At the B2GP-PLYP-D3(BJ)//ωB97X-D3(BJ) level, the reaction Fe(CO)4(g) → Fe(CO)3(g) + CO(g) (remark: not checked against measurements; a ground state's spin is unsure; spin-contaminated) shows a 0 K bond dissociation energy of 1.65 eV.

At the r²SCAN+rVV10 level, the reaction [C6H6N]* + Hf(MeCp)2Me(OMe) → Me* + [C6H6N]Hf(MeCp)2(OMe) (Hf(MeCp)2Me(OMe) = methoxo(methyl)bis(methylcyclopentadienyl)hafnium) at a full inhibitor layer of aniline (bound by aniline + OH* → C6H6N* + H2O; 4.2 per nm²) on OH-terminated amorphous HfO2 (6.7 OH nm⁻²) (supercell area of 1.19 nm²) (remark: not checked against measurements; one patch of a glass that a learned potential made) shows an E(adsorbed products) − E(separated reactants) of -0.55 eV and a reaction energy between isolated reactants and isolated products of 0.38 eV.

According to PBEsol + dilute-defect thermodynamics with r²SCAN vibrations, interstitial Mo in Mo (space group Im-3m) (Mo-Mo dumbbell on Mo's site, oriented about ⟨22-1⟩) (remark: not checked against measurements) has a log10 c_eq (per lattice site) at 400 °C of -51.2.

According to PBE0-D3(BJ)//ωB97X-D3(BJ), Rh(CO)3⁻ formation by electron attachment to gas-phase RhCl(CO)3 with loss of a neutral chlorine atom (remark: not checked against measurements) has a thermodynamic threshold energy at 0 K of 1.29 eV.